Compound; Case; Functional; Remark; Result
Si(nPr)Cl3 adsorbed on bare Co(0001); molecular adsorption, coverage 1.19 nm⁻²; r2SCAN+rVV10; at best metastable, as a reacted form is lower in r2SCAN+rVV10; "shortest bond from adsorbate Cl to surface Co 2.69 Å; largest change in Si-Cl bond length on adsorption 0.031 Å"
SiCl₃N(C(CH₃)(NCH(CH₃)₂))(CH(CH₃)₂)* on Co/Si-terminated CoSi(100); -; rev-vdW-DF2; a lower, chelated state may have been missed; "shortest bond from adsorbate Cl to surface Co 2.39 Å; longest C-C bond length within the adsorbate 1.53 Å; longest C-N bond length within the adsorbate 1.50 Å; N-Si bond length within the adsorbate 1.72 Å; longest Si-Cl bond length within the adsorbate 2.09 Å"
SiH₂Cl₂ on the Co/Si-terminated (110) surface of CoSi₂; -; rev-vdW-DF2; some starts fell apart, so it may be short-lived; "shortest bond from adsorbate Cl to surface Co 2.52 Å; longest Cl-Si bond length within the adsorbate 2.10 Å; Si-H bond length within the adsorbate 1.48 Å"